Calculated properties

CuP3Si2(010) surface (Cc, #9) by band alignment (HSE06, as a correction to r²SCAN+rVV10) -> margin for making hydrogen at pH 7 by HSE06 -0.20 eV, margin for making oxygen at pH 7 by HSE06 -0.07 eV, limiting margin for splitting neutral water by HSE06 at the most stable face -0.20 eV
Ag16Cu8MoP7Se32 (P1) by r2SCAN -> formation energy -0.18 eV per atom
Ba3O (barium oxide) (Cmme, #67), (001) slab by r2SCAN (remark: on (001), next to Ba) -> barrier to splitting adsorbed NH3 in r2SCAN 0.94 eV, barrier to splitting gaseous NH3 in r2SCAN 0.31 eV, energy of NH3's fragments side by side in r2SCAN -1.98 eV, transition-state energy for splitting NH3 in r2SCAN 0.313 eV
Sr4Al6MoO16 (strontium aluminum molybdenum oxide) (I-4m2, #119) by r2SCAN -> density 3.38 g/cm³, energy above competing phases 9 meV/atom, cohesive energy 6.15 eV/atom
AsCeO3 (P21/c, #14) by r²SCAN+rVV10 -> bulk modulus 100 GPa
CsCuS4 (cesium copper sulfide) (P212121, #19) by r²SCAN+rVV10 -> shear modulus 12 GPa, Young's modulus 30 GPa
Cu2MnIn (Fm-3m) by r2SCAN -> formation energy -0.06 eV per atom
GaGe2Bi (I-42d) by r²SCAN+rVV10 -> density 6.49 g/cm³, energy above competing phases 108 meV/atom, cohesive energy 3.32 eV/atom, states at Fermi level 0.07 per eV per atom
Cu2S2Se2SiZn(101) surface (C2, #5) by r2SCAN -> surface energy 0.50 J/m²
Y2CoNi5 (R3m) by r2SCAN (remark: the magnetic order is undecided) -> net magnetic moment 0.28 μB per atom
orthorhombic perovskite O3SrZr (Pnma, #62) by r²SCAN+rVV10 -> electrons' distance to the next band at their edge 0.07 eV, holes' least distance to the next band, among the states near their edge 0.00 eV, hole mass in the lightest direction 3.57 mₑ, hole mass in the heaviest direction 4.79 mₑ, distance from the holes' edge to the other spin's 0.00 eV, holes' distance to the next band at their edge 0.12 eV
EuZn2Sn2 (P4/nmm) by r²SCAN+rVV10 -> calculated band gap 0.00 eV
Nb-W-Mo compound Nb3WMo (I4mm, #107), (001) slab by r2SCAN (remark: on the first side of (001), next to Nb) -> energy of H2's fragments side by side in r2SCAN -1.55 eV
Rh-Au-Sn compound Rh2AuSn4 (C2/m, #12), (510) slab by r2SCAN -> work function 4.52 eV
CuHgInTe3 (copper mercury indium telluride) (Cm, #8) by the study of doping limits (r²SCAN+rVV10, against HSE06's band edges) -> n-type doping limit below the conduction-band bottom 0.13 eV, p-type doping limit above the valence-band top -0.05 eV, lower doping limit -0.05 eV
Mn2CoPb3 (Cmmm) by r2SCAN -> largest atomic moment 3.91 μB, magnetisation 0.82 T, size of the spin polarisation at Fermi level 7 %, lead of parallel spins over the best other order 43 meV per magnetic atom
Zr4Ir7Ge6 (Im-3m) by r2SCAN -> net magnetic moment 0.00 μB per atom
Co-Al compound Co2Al9 (P21/c, #14) by r2SCAN -> bulk modulus 116 GPa
ScAl3N4 (Cm) by G₀W₀@r²SCAN -> calculated band gap by G0W0 5.45 eV
O5Sc2Te(21-1) surface (P21/c, #14) by r2SCAN -> surface energy 0.80 J/m²
CdBe2Se3 (cadmium beryllium selenide) (Fdd2, #43), germanium atom occupying a selenium lattice site (Ge_Se) by r²SCAN, against HSE06's band edges -> defect's donor level, below the conduction-band bottom 2.32 eV
α-O7Si2Y2, sulfur interstitial defect (S_i) by the study of a defect (r²SCAN, against HSE06's band edges) -> defect's formation energy in mid-gap, under the growth that favours it 3.35 eV, interstitial's formation energy in mid-gap, from its element 3.35 eV
KCr3S5 (potassium chromium sulfide) (C2/m, #12), element: Cr by r²SCAN+U+V (U and V by linear response) -> largest moment of an atom by r2SCAN+U+V 3.07 μB
Zr-Cu-Zn compound ZrCu2Zn (Fm-3m, #225), (100) slab by r2SCAN -> surface energy 2.03 J/m²